| crystal | space group | theory | single-crystal elastic constant C13 [GPa] | single-crystal elastic constant C33 [GPa] | single-crystal elastic constant C44 [GPa] | Poisson's ratio (Hill) | vL (polycrystal) [km s⁻¹] | polycrystalline transverse sound velocity [km s⁻¹] |
|---|---|---|---|---|---|---|---|---|
| Pt2CuZn | R-3m | DFT-PBEsol | 161.5 | 335.6 | 61.76 | 0.349 | 4.445 | 2.143 |